Simulation summary

Task: estimate the r2SCAN result for Sc₃Ir₇Si₄ [No. 12].
Answer: Sc 3d partial density of states at the Fermi level per eV per Sc atom 0.37, Ir 5d partial density of states at the Fermi level per eV per Ir atom 0.27 and Si 3p partial density of states at the Fermi level per eV per Si atom 0.18

Q: What does r2SCAN give for Y₂ZrNi₉ [No. 166]?
A: The Y 4d partial density of states at the Fermi level per eV per Y atom is 0.38, the Zr 4d partial density of states at the Fermi level per eV per Zr atom is 0.67 and the Ni 3d partial density of states at the Fermi level per eV per Ni atom is 0.89.